Computed values

silicon (100)-(2×1) surface in which every dimer carries one OH group and one hydrogen atom (OH always on the same side of the row), butanethiol adsorbed, 1.18 nm² cell by transition-state theory on optB88-vdW//r2SCAN+rVV10 (remark: not checked against measurements) => Arrhenius desorption activation energy of the intact molecule at 250 °C 0.66 eV, decadic logarithm of the molecular desorption rate constant in s⁻¹ at 150 °C 9.9, decadic logarithm of the molecular desorption rate constant in s⁻¹ at 250 °C 11.4, decadic logarithm of the molecular desorption rate constant in s⁻¹ at 350 °C 12.4, decadic logarithm of the molecular desorption rate constant in s⁻¹ at 450 °C 13.1